DFT results

Q: What does r2SCAN+rVV10 give for SnHfBr6 (space group C2/m)?
A: The lattice parameter along the a axis is 6.957 angstrom, the lattice constant b is 11.42 angstrom, the c-axis length is 6.843 angstrom, the mass density is 4.959 g/cm^3, the average nearest-neighbor distance is 2.646 angstrom and the average distance from Sn to its 6 nearest neighbors is 2.946 angstrom.

Q: What does HSE12s give for the (110) PtPd2Cu surface (space group Cmcm) (10.8 Å thick film) (remark: doubtful)?
A: The density of states N(E) averaged over approximately EF ± 0.2 eV is 0.766 states/eV per atom.

Q: What does r2SCAN+SOC give for a neutral vacancy on the Cu sublattice (site 2 of 5) in Y2Cu7Al (space group P-4m2) (supercell size: 40 atoms, reference: pure elements) (remark: doubtful: it includes the strain energy of another functional's geometry)?
A: The defect formation enthalpy ΔHf is 0.93 eV.

Task: estimate the PBEsol result for a neutral Si-on-Co antisite in Fe3CoSi4 (space group R3) (32-atom cell).
Answer: density of states N(E) averaged over approximately EF ± 0.4 eV 0.634 states/eV per atom, spin polarisation of the electronic states near the Fermi level -8.65 %, net spin magnetisation per cell 5.321 Bohr magnetons and highest spin magnetic moment among all atomic sites 0.621 Bohr magnetons

Q: What does PBEsol give for a (111) film of EuPd3 (about 7 Å thick, with Sc for the outermost Eu)?
A: The density of states N(E) averaged over approximately EF ± 0.2 eV is 1.344 states/eV per atom, the spin polarisation of the electronic states near the Fermi level is 60.03 % and the highest spin magnetic moment among all atomic sites is 6.381 Bohr magnetons.

Q: What does SOGGA give for a Cd dopant on a Ni site in Ni2In3 (space group P-3m1) (1 out of 12)?
A: The energy of substitution is 1.21 eV.

Q: What does r2SCAN+SOC give for W5Ag (space group Cmmm)?
A: The density of states N(E) averaged over approximately EF ± 0.2 eV is 0.692 states/eV per atom.

Task: estimate the HSE06+D3(BJ) result for NbPtS4 (space group P2/m).
Answer: density of states N(E) averaged over approximately EF ± 0.4 eV 0.408 states/eV per atom